[HSE03] trigonal Bi2Se (P-3m1): calculated band gap Eg = 0.0 eV
[MS-PBEl] Mg3HfTi2Ag6 (Cmmm): calculated band gap Eg = 0.0 eV
[DD-PBE0] cubic perovskite thallium cadmium fluoride: calculated band gap Eg = 6.3 eV
[HSE06 hybrid DFT] monoclinic Au2In2S3Te (C2): calculated band gap Eg = 1.6 eV
[LC-ωPBE] alpha-SnS (Pnma), +1.6% biaxial strain in the (001) plane: calculated band gap Eg = 5.5 eV; vs experimental value: unstrained SnS (orthorhombic, Pnma): band gap = 1.08 eV
[HSE06+D3] monoclinic FPS3 (Pc), biaxial ε∥ = +3.6%, (100) plane: calculated band gap Eg = 3.4 eV
[rVV10] triclinic C6H14F2N2O10Sn2 (P-1), at 1 GPa: calculated band gap Eg = 2.8 eV
[vdW-DF] tetragonal Fe5Hf4Sc (P4/mmm), constrained to the ScTa4Fe5 lattice: calculated band gap Eg = 0.0 eV
[B1WC] Cu2CdGeTe4 (I-4): calculated band gap Eg = 0.5 eV
[HSE06 hybrid DFT] CsYHgSe3 (Cmcm): calculated band gap Eg = 2.4 eV; vs experimental value: band gap = 2.54 eV (orthorhombic, single crystal, (001) face, measured on (001) crystal face)
[HSE06 hybrid DFT] monoclinic ordered Hg0.5Zn0.5Se (Pm): calculated band gap Eg = 1.0 eV
[DD-r²SCANH] dimorphite (As4S3) (Pnma) (remark: doubtful: the cell may not be fully relaxed): calculated band gap Eg = 3.5 eV